- KRh2As2 (I4/mmm): DFT-r2SCAN rms displacement along one axis at 298 K (K) 0.135 Å, rms displacement along one axis at 298 K (Rh) 0.085 Å, rms displacement along one axis at 298 K (As) 0.090 Å